Computed values

r2SCAN-D4//ωB97X-D3(BJ) gives the gas-phase DEA pathway of AuCl(PH3) with AuCl⁻ as the ionic fragment and PH3 as the neutral fragment (remark: not checked against measurements) a thermodynamic threshold (T = 0 K) of 0.32 eV.
ωB97M-V//ωB97X-D3(BJ) gives the dissociative (e,2e) reaction of gas-phase CH2ClBr leading to neutral CH2Cl and the Br⁺ ion a thermodynamic threshold (T = 0 K) of 14.36 eV.
CCSD(T)//ωB97X-D3(BJ) gives the gas-phase ion-pair formation e⁻ + CrO2HEt → CrO2Et⁺ + H⁻ + e⁻ (remark: not checked against measurements; some of this molecule's thresholds have a large triples correction) a thermodynamic threshold (T = 0 K) of 10.49 eV.
PBE0-D3(BJ)//ωB97X-D3(BJ) gives the gas-phase dissociative electron attachment e⁻ + TiCp(NH2)3 → Ti(NH2)3 + Cp⁻ (remark: not checked against measurements) a thermodynamic threshold (T = 0 K) of 1.47 eV.
CCSD(T)//ωB97X-D3(BJ) predicts that the gas-phase ion-pair formation e⁻ + GeMe2I2 → GeMe2I⁺ + I⁻ + e⁻ (remark: not checked against measurements) has a thermodynamic threshold (T = 0 K) of 6.72 eV.
B2GP-PLYP-D3(BJ)//ωB97X-D3(BJ) gives the gas-phase dipolar dissociation e⁻ + Si(NCO) → Si⁺ + NCO⁻ + e⁻ (remark: not checked against measurements) a thermodynamic threshold (T = 0 K) of 9.16 eV.
B2GP-PLYP-D3(BJ)//ωB97X-D3(BJ) predicts that the gas-phase ion-pair formation e⁻ + AuMe(PH3) → AuMe⁻ + PH3⁺ + e⁻ (remark: not checked against measurements) has a thermodynamic threshold (T = 0 K) of 10.64 eV.
ωB97M-V//ωB97X-D3(BJ) gives the gas-phase dissociative ionization e⁻ + CuH(vtms) → Cu(vtms)⁺ (rearranged) + H + 2 e⁻ (vtms: vinyltrimethylsilane) (remark: not checked against measurements) a thermodynamic threshold (T = 0 K) of 8.89 eV.
B2GP-PLYP-D3(BJ)//ωB97X-D3(BJ) gives the gas-phase dissociative electron attachment e⁻ + Me2NNH2 → NMe2 + NH2⁻ (parent molecule: 1,1-dimethylhydrazine) (remark: not checked against measurements) a thermodynamic threshold (T = 0 K) of 1.85 eV.
CCSD(T)//ωB97X-D3(BJ) gives dissociative electron ionisation of an isolated MnOCl molecule into MnCl⁺, atomic oxygen and 2 outgoing electrons (remark: not checked against measurements) a thermodynamic threshold (T = 0 K) of 11.84 eV.
ωB97M-V//ωB97X-D3(BJ) predicts that the gas-phase ion-pair formation e⁻ + Fe(CO)3(NCMe) → Fe(CO)3⁻ + MeCN⁺ + e⁻ (NCMe: acetonitrile) (remark: not checked against measurements; a ground state's spin is unsure) has a thermodynamic threshold (T = 0 K) of 11.67 eV.
r2SCAN-D4//ωB97X-D3(BJ) predicts that the gas-phase dissociative electron attachment e⁻ + Hf(OEt)3 → Hf(OEt)2⁻ + OEt (remark: not checked against measurements; a structure keeps a stray imaginary mode) has a thermodynamic threshold (T = 0 K) of 4.70 eV.
B2GP-PLYP-D3(BJ)//ωB97X-D3(BJ) gives the gas-phase dissociative electron attachment e⁻ + HfCp(OH) → Hf(OH)⁻ + Cp (remark: not checked against measurements) a thermodynamic threshold (T = 0 K) of 4.54 eV.
ωB97M-V//ωB97X-D3(BJ) gives the gas-phase dissociative ionization e⁻ + MoMeCl3 → MoCl3 + CH3⁺ + 2 e⁻ (remark: not checked against measurements) a thermodynamic threshold (T = 0 K) of 11.96 eV.
B2GP-PLYP-D3(BJ)//ωB97X-D3(BJ) predicts that the gas-phase ion-pair formation e⁻ + InH2(NHtBu) → InH2⁻ + NHtBu⁺ (rearranged) + e⁻ (remark: not checked against measurements) has a thermodynamic threshold (T = 0 K) of 6.69 eV.
CCSD(T)//ωB97X-D3(BJ) gives the gas-phase dissociative ionization e⁻ + InMe2(NH3) → InMe(NH3) + CH3⁺ + 2 e⁻ (remark: not checked against measurements) a thermodynamic threshold (T = 0 K) of 11.04 eV.